Relaxed structures from a DFT study of cleavage through a sheet of Mo on Ta sites in the (10-10) plane of TaN (P-6m2); WC-type structure, 2.95 Mo per nm² or 1 per 4 primitive cells of the plane, neutral cell, cut between atomic planes 1.70 Å apart, with N outermost on one side and Ta on the other

They can include metastable forms, forms that only their symmetry keeps from distorting, and reference structures, such as a clean host or a free molecule. Many lattices were held, and may come from another functional. Learned potentials proposed many of the starting structures, and made any amorphous part.

A slab (1 Mo, 20 N and 19 Ta atoms), relaxed in r2SCAN with the first 8 atoms held:
40
Lattice="0 -5.8717 0 5.7692 -2.9358 0 0 0 23.5" pbc="T T F"
Ta 0 -4.404 11.335
Ta 2.885 -4.404 11.335
Ta 0 -1.468 11.335
Ta 2.885 -1.468 11.335
N 1.442 -5.871 12.183
N 4.327 -5.871 12.183
N 1.442 -2.936 12.183
N 4.327 -2.936 12.183
N 0.004 -5.862 5.961
N 2.881 -5.862 5.961
N 0.004 -2.945 5.961
N 2.881 -2.945 5.961
Ta 4.295 -7.339 6.416
Ta 1.442 -4.404 6.403
Ta 4.359 -4.404 6.416
Mo 1.442 -1.468 6.471
Ta 2.885 -5.872 8.767
Ta 0 -2.935 8.767
Ta 2.885 -2.935 8.767
Ta 0 -0.001 8.767
N 4.322 -7.339 9.648
N 1.442 -4.404 9.644
N 4.332 -4.404 9.648
N 1.442 -1.468 9.644
Ta 2.885 -5.871 13.892
Ta 0 -2.936 13.892
Ta 2.885 -2.936 13.892
Ta 0 0 13.892
N 4.327 -7.339 14.727
N 1.442 -4.404 14.726
N 4.327 -4.404 14.727
N 1.442 -1.468 14.724
Ta -0.001 -4.404 16.487
Ta 2.885 -4.404 16.487
Ta 5.768 -4.404 16.487
Ta 2.885 -1.468 16.487
N 1.442 -5.872 17.086
N 4.327 -5.871 17.086
N 1.442 -2.935 17.086
N 4.327 -2.936 17.086

A periodic cell of the crystal with a sheet of the guest (1 Mo, 20 N and 19 Ta atoms), relaxed in r2SCAN with its height free:
40
Lattice="0 -5.8717 0 5.7692 -2.9358 0 0 -1.4679 12.6939" pbc="T T T"
Ta 2.885 -7.34 0.846
Ta 0 -4.4 0.832
Ta 2.885 -4.404 0.846
Ta 0 -1.473 0.832
N 1.439 -5.872 1.681
N 4.333 -5.872 1.687
N 1.436 -2.936 1.687
N 4.33 -2.936 1.681
Ta 0 -5.872 3.381
Ta 2.885 -5.872 3.386
Ta 0 -2.936 3.387
Ta 2.884 -2.936 3.386
N 4.328 -7.34 4.232
N 1.441 -4.404 4.232
N 4.328 -4.403 4.233
N 1.441 -1.467 4.233
Ta 2.884 -7.34 5.927
Ta 0 -4.404 5.926
Ta 2.885 -4.404 5.927
Ta 0 -1.468 5.928
N 4.331 -8.806 6.779
N 1.439 -5.87 6.779
N 4.331 -5.873 6.779
N 1.439 -2.937 6.779
Ta 0 -5.879 8.47
Ta 2.885 -5.872 8.466
Ta 0 -2.928 8.47
Ta 2.885 -2.936 8.466
N 1.432 -7.339 9.304
N 4.329 -7.339 9.32
N 1.44 -4.403 9.32
N 4.337 -4.404 9.304
Ta 2.875 -7.34 10.995
Ta 0 -4.404 11.014
Ta 2.895 -4.404 10.995
Mo 0 -1.468 10.999
N 4.332 -8.797 11.842
N 1.437 -5.861 11.842
N 4.332 -5.882 11.842
N 1.437 -2.946 11.842
